Task: estimate the rev-vdW-DF2 result for N on Se's site in free-standing monolayer SnSe (puckered) (remark: an unsure charge correction; such values missed their lab check).
Answer: E(1-/2-) - E_VBM 1.37 eV, E_CBM - E(1-/2-) -0.36 eV and vacuum-aligned ε(-1/-2) -3.16 eV

Task: estimate the rev-vdW-DF2 result for S-site Cu in free-standing 2H-MoS₂ single layer (remark: such values missed their lab check).
Answer: E(1+/0) - E_VBM 0.55 eV, E_CBM - E(1+/0) 1.18 eV, vacuum-aligned ε(+1/0) -5.61 eV, E(0/1-) - E_VBM 1.53 eV, E_CBM - E(0/1-) 0.19 eV and vacuum-aligned ε(0/-1) -4.63 eV

Q: What does HSE06 give for lithium interstitial embedded in the layer of an unsupported 2H-MoSe₂ monolayer (remark: the same atoms are lower as another defect; such values missed their lab check)?
A: The E(0/1-) - E_VBM is 1.56 eV, the E_CBM - E(0/1-) is 0.42 eV and the vacuum-aligned ε(0/-1) is -4.17 eV.

Task: estimate the HSE06 result for an iron interstitial in monoclinic hafnium oxide (space group P2₁/c, #14) (remark: a lower state may be missing; less sure for a partly filled d or f shell; the host's gap may be too narrow; this method missed its lab check).
Answer: E(0/1-) - E_VBM 5.09 eV and E_CBM - E(0/1-) 0.59 eV

Q: What does rev-vdW-DF2 give for In-for-Se substitution in a freestanding monolayer of InSe (remark: such values missed their lab check)?
A: The E(0/1-) - E_VBM is 1.44 eV, the E_CBM - E(0/1-) is 0.02 eV and the vacuum-aligned ε(0/-1) is -4.71 eV.

Task: estimate the r²SCAN with HSE06 band edges result for interstitial Ti in α-AlF3 (space group R-3c) (remark: a lower state may be missing; less sure for a partly filled d or f shell; the host's gap may be too narrow).
Answer: E(1+/0) - E_VBM 8.44 eV, E_CBM - E(1+/0) 2.07 eV, E(0/1-) - E_VBM 9.01 eV, E_CBM - E(0/1-) 1.51 eV, E(1-/2-) - E_VBM 10.17 eV and E_CBM - E(1-/2-) 0.35 eV

Q: What does G0W0 from r²SCAN + r²SCAN+rVV10 relaxation energies give for substitutional germanium on the hafnium site in 1T-hafnium disulfide (space group P3̄m1, #164) (remark: a charge may not be stable; not converged with the cell's size; not checked against measurements)?
A: The E(0/1-) - E_VBM is 1.25 eV and the E(1-/2-) - E_VBM is 1.39 eV.

Q: What does HSE06 on r²SCAN geometries give for an extra Y atom in amorphous Si4O5N2 (mean over cells' lowest sites) (remark: not checked against measurements; a learned potential made the glass; an electronic state is unsure)?
A: The E(1+/0) - E_VBM is 3.30 eV.

Task: estimate the HSE06 result for the hydrogen-boron pair (Hᵢ–B_{Ge}) in zinc-blende SiGe (an ordered alloy, in its lowest form at each charge) (remark: the pair may not be bound; not checked against measurements).
Answer: E(0/2-) - E_VBM 0.96 eV, pressure coefficient of the energy separation from the VBM up to the (0/-2) level -30 meV/GPa and pressure coefficient of EC − ε(0/-2) 13 meV/GPa

Q: What does DD-PBE0 on r²SCAN geometries give for interstitial Al in a-SiN:H with 20 at.% H (mean over cells' lowest sites) (remark: not checked against measurements; the glass is a bond-switching model; an electronic state is unsure; charge or spin leaves the guest in some cells; the guest binds to a flaw of the glass in some cells)?
A: The E(1+/0) - E_VBM is 4.23 eV.

Task: estimate the r²SCAN+rVV10 result for N_S in free-standing monolayer 1T-ZrS₂ (remark: depends on the cell's size; one charge is never the lowest in HSE06 (negative U); such values missed their lab check).
Answer: E(1+/0) - E_VBM -0.23 eV, E_CBM - E(1+/0) 1.76 eV and vacuum-aligned ε(+1/0) -7.03 eV

Q: What does r²SCAN with HSE06 band edges + a hydrogenic model with r²SCAN's band mass give for interstitial B in beta-Ga2O3 (space group C2/m) (remark: a lower state may be missing; the host's gap may be too narrow)?
A: The E(1+/0) - E_VBM is 4.17 eV and the E_CBM - E(1+/0) is 0.03 eV.

Q: What does DD-r²SCAN give for P on Si's site in HfSiO4 (space group I41/amd) (net spin 0 μB at charge -1 and 1 μB at charge -2) (remark: it has rearranged away from the named sites; one charge is never the lowest (negative U); the host itself traps this carrier about as well)?
A: The E(1-/2-) - E_VBM is 8.00 eV and the E_CBM - E(1-/2-) is 0.58 eV.

Task: estimate the HSE06 result for a carbon interstitial in beta-silicon nitride (net spin 1 μB at charge -1 and 0 μB at charge -2, in a metastable form at charge -1).
Answer: E(1-/2-) - E_VBM 3.01 eV and E_CBM - E(1-/2-) 2.76 eV

Q: What does DD-RSH-CAM give for substitutional boron on the oxygen site in MgO (magnesium oxide) (remark: an unsure finite-size correction; the host's gap may be too wide)?
A: The E(5+/4+) - E_VBM is 2.74 eV and the E_CBM - E(5+/4+) is 5.78 eV.

Task: estimate the HSE06 result for a tungsten interstitial in ceria (CeO₂) (remark: a lower state may be missing; spin-orbit coupling matters here, and is left out; less sure for a partly filled d or f shell; r2SCAN misplaces the host's 4f levels; an unsure finite-size correction; the host's gap may be too narrow; this method missed its lab check).
Answer: E(6+/4+) - E_VBM 1.83 eV and E_CBM - E(6+/4+) 1.79 eV

Q: What does r²SCAN+rVV10 with HSE06 band edges + a polaron self-interaction correction give for substitutional antimony on the sulfur site in greenockite (cadmium sulfide) (remark: may be too deep; this method missed its lab check)?
A: The E(0/1-) - E_VBM is 1.34 eV and the E_CBM - E(0/1-) is 0.89 eV.

Q: What does DD-r²SCAN give for the hydrogen-silicon pair (Hᵢ–Si_{Al}) in theta-alumina (in its lowest form at each charge) (remark: the pair may not be bound; not checked against measurements)?
A: The E(2+/0) - E_VBM is 4.79 eV, the pressure coefficient of the energy separation from the VBM up to the (+2/0) level is 0 meV/GPa and the pressure coefficient of EC − ε(+2/0) is 46 meV/GPa.

Q: What does r2SCAN give for substitutional vanadium on the gallium site in InGaZnO₄ (IGZO) (space group P2/m, #10) (with its cations ordered, in its lowest form at each charge) (remark: one charge would lose its carrier to a band; not checked against measurements)?
A: The E(1+/0) - E_VBM is 1.92 eV, the pressure coefficient of the energy separation from the VBM up to the (+1/0) level is -8 meV/GPa and the pressure coefficient of EC − ε(+1/0) is 27 meV/GPa.

Task: estimate the DD-PBE0 on r²SCAN geometries result for an extra Co atom in hydrogenated amorphous silicon carbonitride (SiCN:H) with 39% H (mean over cells' lowest sites) (remark: not checked against measurements; the glass is a bond-switching model; this method may prefer other sites).
Answer: E(2+/1+) - E_VBM 1.49 eV and E(1+/0) - E_VBM 3.08 eV

Q: What does HSE06 on r²SCAN geometries give for an extra Y atom in amorphous SiO2 (mean over cells' lowest sites) (remark: not checked against measurements; a learned potential made the glass)?
A: The E(3+/1+) - E_VBM is 3.02 eV and the E(1+/0) - E_VBM is 5.59 eV.

Q: What does DD-r²SCAN give for substitutional yttrium on the silicon site in α-quartz silica (space group P3₂21, #154) (net spin 2 μB at charge +1 and 1 μB at charge 0) (remark: it has rearranged away from the named sites; the same atoms are lower as another defect)?
A: The E(1+/0) - E_VBM is 2.88 eV and the E_CBM - E(1+/0) is 7.70 eV.

Task: estimate the r²SCAN+rVV10 on r²SCAN geometries result for interstitial Ru in amorphous GeSe₂ (mean over cells' lowest sites) (remark: not checked against measurements; a learned potential made the glass; the guest binds to a flaw of the glass in some cells; an electronic state is unsure; inside a band).
Answer: E(2+/1+) - E_VBM -0.20 eV

Task: estimate the HSE06 result for substitutional gallium on the zirconium site in HfZrO₄ (HZO) (space group P1̄, #2) (an ordered alloy) (remark: a charge may not be stable; the carriers may be the host's own; the host's gap may be too narrow; not checked against measurements).
Answer: E(1-/3-) - E_VBM 5.41 eV and E_CBM - E(1-/3-) 0.04 eV